Calculated properties

| crystal | space group | method | remark | net magnetization [μ_B/atom] | measured |
|---|---|---|---|---|---|
| rhombohedral CdSb2I2 | R-3m, No. 166 | vdW-DF-cx | - | 0.00 | - |
| trigonal cesium copper oxide (CsCu3O2) | P-3m1, No. 164 | r2SCAN | - | 0.00 | - |
| MgZnSb4 | F222 | r2SCAN | - | 0.00 | - |
| rhombohedral gallium aluminum oxide (GaAl3O6) | R3, No. 146 | HSE06 | - | 0.00 | - |
| Na2NiTiO4 | Pbcm | r²SCAN+U | - | 0.00 | - |
| tetragonal Pb3SbF9 | P4/nmm, No. 129 | r²SCAN+rVV10 | - | 0.00 | - |
| monoclinic lithium palladium chromium oxide (LiPdCrO4) | P2/m, No. 10 | r²SCAN+U | - | 0.00 | - |
| trigonal NaBaAsS3 | P-3, No. 147 | r²SCAN+D3 | - | 0.00 | - |
| orthorhombic strontium rhodium iridium boride (Sr2Rh4IrB4) | Fmmm, No. 69 | r2SCAN | - | 0.00 | - |
| monoclinic Be2Si3O8 | C2, No. 5 | r2SCAN | - | 0.00 | - |
| cubic Ba-Zn-Sn compound Ba4Zn4Sn19 | I-43m, No. 217 | r2SCAN | - | 0.00 | - |
| rhombohedral lithium lutetium yttrium nitride (Li2Lu2Y4N7) | R3m, No. 160 | r2SCAN | the magnetic order is undecided | 0.03 | - |
| B2 FeCo | - | r2SCAN | - | 2.41 | saturation moment per atom = 2.42 μB (ordered alloy) |
| CdSe2 | Pbca | HSEsol | - | 0.00 | - |
| hexagonal RbBaSnNbO6 | P63mc, No. 186 | r2SCAN | - | 0.00 | - |
| rhombohedral lithium calcium nitride (Li2Ca2N) | R-3m, No. 166 | r²SCAN+rVV10 | - | 0.00 | - |
| orthorhombic rubidium silver vanadium selenide (Rb2AgVSe4) | Ibam, No. 72 | r²SCAN+rVV10 | - | 0.00 | - |
| Hg3S2O7 | P1 | rev-vdW-DF2 | - | 0.00 | - |
| Ac8Sn4O3 | Pmm2 | r2SCAN | - | 0.00 | - |
| rhombohedral Li4C4Bi | R-3m, No. 166 | PBEsol | - | 0.00 | - |
| monoclinic titanium tungsten oxide (Ti2WO7) | C2/m, No. 12 | r²SCAN+U | - | 0.00 | - |
| rhombohedral sodium cobalt gallium oxide (Na4CoGa3O8) | R-3m, No. 166 | r²SCAN+rVV10 | - | 0.00 | - |
| tetragonal silver indium gallium telluride (Ag2InGaTe4) | I-4, No. 82 | r2SCAN | - | 0.00 | - |
| trigonal Al2SeS2 | P3m1, No. 156 | HSE06+D3 | - | 0.00 | - |
| orthorhombic LuYGaSbO7 | Imma, No. 74 | r2SCAN | - | 0.00 | - |
| Rb2Ga2O(AsO4)2 | P-1 | r2SCAN | - | 0.00 | - |
| hexagonal rhenium iridium boride (Re6IrB3) | P63mc, No. 186 | r2SCAN | - | 0.00 | - |
| rhombohedral Sn4Se3S | R-3m, No. 166 | r²SCAN+rVV10 | - | 0.00 | - |
| cubic neodymium manganese oxide (Nd2Mn2O7) | Fd-3m, No. 227 | r²SCAN+U | 4f moments left out | 0.55 | - |
| tetragonal magnesium iron aluminum nitride (MgFe2AlN4) | I-4, No. 82 | r2SCAN | - | 0.12 | - |
| CuScTe2 | P3m1 | r²SCAN+rVV10 | - | 0.00 | - |
| cubic uranium osmium telluride (UOsTe) | F-43m, No. 216 | r²SCAN+rVV10 | - | 0.00 | - |